Calculated properties

| formula | space group | system | functional | remark | result | measured |
|---|---|---|---|---|---|---|
| Ba2ZrTiO6 | Fm-3m, No. 225 | +0.75% [111] uniaxial strain | r²SCAN | - | softest optical mode frequency at q = 0 (negative if unstable) 107.3 cm-1; relative permittivity ε_r (electronic contribution, averaged over directions) 5.130; zero-frequency electronic refractive index (directional average) 2.265; birefringence Δn (n_e − n_o) 0.006 | - |
| ZrTiPt2Si2 | P-4m2, No. 115 | biaxially strained by -4.5% in the (001) plane | GGA-PBEsol | - | softest optical mode frequency at q = 0 (negative if unstable) 103.6 cm-1 | - |
| Fe2CoGe | P4/mmm, No. 123 | using the Fe2SiGe cell parameters | HSE06 | doubtful | softest optical mode frequency at q = 0 (negative if unstable) 81.89 cm-1 | - |
| TlNbOBr4 | C2 | - | r2SCAN+rVV10 | - | softest optical mode frequency at q = 0 (negative if unstable) 30.13 cm-1 | - |
| CdZn4Se4Te | Imm2, No. 44 | external pressure of 1 GPa | GGA-PBEsol | - | softest optical mode frequency at q = 0 (negative if unstable) 33.11 cm-1 | - |
| Ba2LaNbO6 | C2/m, No. 12 | +2% [100] uniaxial strain | GGA-PBEsol | - | softest optical mode frequency at q = 0 (negative if unstable) 37.89 cm-1 | - |
| LaAuZnAl2 | I-4m2 | - | GGA-PBEsol | - | softest optical mode frequency at q = 0 (negative if unstable) 45.20 cm-1; phonon-limited basal-plane resistivity at room temperature 20.25 μΩ·cm; phonon resistivity ρ_ph parallel to c at room temperature 17.16 μΩ·cm; λ_ep 0.416; mean free path of electrons at room temperature 7.609 nm | - |
| Ca2PbBr6 | C2/m, No. 12 | biaxially strained by -1.2% in the (001) plane | rVV10 | - | softest optical mode frequency at q = 0 (negative if unstable) 17.17 cm-1 | - |
| Al3Ge | Pm-3m, No. 221 | - | PET-OMAD-S (machine-learned potential) | - | softest optical mode frequency at q = 0 (negative if unstable) 82.14 cm-1 | - |
| YRh3P | I4mm, No. 107 | - | r²SCAN | - | softest optical mode frequency at q = 0 (negative if unstable) 114.2 cm-1 | - |
| HfTiN2S | I4mm, No. 107 | - | LC-ωPBE+SOC | - | softest optical mode frequency at q = 0 (negative if unstable) 52.09 cm-1 | - |
| InSbS3 | Cmc2_1, No. 36 | -1.2% [010] uniaxial strain | rVV10 | - | softest optical mode frequency at q = 0 (negative if unstable) 21.02 cm-1 | - |
| LiLaSTe | P3m1, No. 156 | - | HISS | - | softest optical mode frequency at q = 0 (negative if unstable) 87.65 cm-1 | - |
| Ni3Al | I4/mmm | - | MACE-MPA-0 (machine-learned potential) | - | softest optical mode frequency at q = 0 (negative if unstable) 173.8 cm-1 | - |
| CaScCuTe3 | Cmcm, No. 63 | - | r²SCAN | - | softest optical mode frequency at q = 0 (negative if unstable) 44.87 cm-1 | - |
| ε-Co3N | - | +1.5% [0001] uniaxial strain | GGA-PBEsol | - | softest optical mode frequency at q = 0 (negative if unstable) 141.6 cm-1 | - |
| ScLaInSn | F-43m, No. 216 | - | BEEF-vdW | - | softest optical mode frequency at q = 0 (negative if unstable) 107.4 cm-1 | - |
| BaRuAs | P4/nmm, No. 129 | - | HSE06 | - | softest optical mode frequency at q = 0 (negative if unstable) 62.99 cm-1 | - |
| Nb4CN3 | Amm2 | - | GGA-PBEsol | - | softest optical mode frequency at q = 0 (negative if unstable) 210.4 cm-1; λ_ep 0.221; mean free path of electrons at room temperature 9.141 nm | - |
| Ca4SbTe2Cl | I4/mmm, No. 139 | - | GGA-PBEsol | - | softest optical mode frequency at q = 0 (negative if unstable) 34.28 cm-1 | - |
| ZnO | I4/m, No. 87 | - | r²SCAN | - | softest optical mode frequency at q = 0 (negative if unstable) 71.18 cm-1; relative permittivity ε_r (electronic contribution, averaged over directions) 3.697; zero-frequency electronic refractive index (directional average) 1.923 | ZnO (wurtzite, P63mc): electronic permittivity = 3.7 (298 K), refractive index = 2.008 (one of two listed values) |
| TiAgB | Cmcm, No. 63 | +2.4% biaxial strain in (100), no Poisson relaxation | r²SCAN | - | softest optical mode frequency at q = 0 (negative if unstable) 128.3 cm-1 | - |
| Y5InN6 | P2/m | +0.8% biaxial strain in the (010) plane | HSE06 | - | softest optical mode frequency at q = 0 (negative if unstable) 82.00 cm-1 | - |
| Cd5SSe2Te2 | R3m, No. 160 | - | PET-OMAD-S (machine-learned potential) | - | softest optical mode frequency at q = 0 (negative if unstable) 36.85 cm-1 | - |
| MnTiF6 | Fm-3m, No. 225 | +2% [111] uniaxial strain | GGA-PBEsol | doubtful: two programs disagree under PBEsol | softest optical mode frequency at q = 0 (negative if unstable) -26.37 cm-1 | - |
| Pd2AuIn | P4/mmm, No. 123 | - | GGA-PBEsol | - | softest optical mode frequency at q = 0 (negative if unstable) 100.6 cm-1; phonon-limited basal-plane resistivity at room temperature 10.55 μΩ·cm; phonon resistivity ρ_ph parallel to c at room temperature 7.109 μΩ·cm; λ_ep 0.119; mean free path of electrons at room temperature 27.76 nm | - |
| Sr3CaO4 | Cmmm | - | PET-MAD-S 1.6 (machine-learned potential) | - | softest optical mode frequency at q = 0 (negative if unstable) 106.8 cm-1; orientation-averaged phonon thermal conductivity at room temperature 6.558 W/(m K); average κ_L at room temperature (isotopically pure) 6.575 W/(m K) | - |
| YHfAl6 | P-6m2, No. 187 | - | GGA-PBEsol | - | softest optical mode frequency at q = 0 (negative if unstable) 107.9 cm-1; phonon-limited basal-plane resistivity at room temperature 96.68 μΩ·cm; phonon resistivity ρ_ph parallel to c at room temperature 38.68 μΩ·cm; λ_ep 0.451; mean free path of electrons at room temperature 5.903 nm | - |
| MgGeP2 | P-4m2 | -0.5% uniaxial strain along [100] | PET-OMat-S (machine-learned potential) | - | softest optical mode frequency at q = 0 (negative if unstable) 102.4 cm-1 | - |
| Cu2Rh3Al5 | P4/mmm, No. 123 | - | GGA-PBEsol | - | softest optical mode frequency at q = 0 (negative if unstable) 77.74 cm-1; phonon-limited basal-plane resistivity at room temperature 9.101 μΩ·cm; phonon resistivity ρ_ph parallel to c at room temperature 8.420 μΩ·cm; λ_ep 0.253; mean free path of electrons at room temperature 23.23 nm | - |
| MoPt2-type VPt2 | Immm | - | r²SCAN | - | softest optical mode frequency at q = 0 (negative if unstable) 108.3 cm-1 | - |
| SnMoS4 | Cm, No. 8 | +4.5% biaxial strain in (100), no Poisson relaxation | r2SCAN+rVV10 | - | softest optical mode frequency at q = 0 (negative if unstable) 55.94 cm-1 | - |